Crystal; Case; Theory; Remark; Segregation energy relative to a substitutional site in bulk IrAl (negative = favorable segregation) [eV]
Mo_Ir at the Σ3 (112)[1-10] STGB in CsCl-type IrAl; solute swapped for an Ir atom 1.4 Å from the plane of the boundary, one per 0.88 nm² of boundary area; r2SCAN; not checked against measurements; 0.50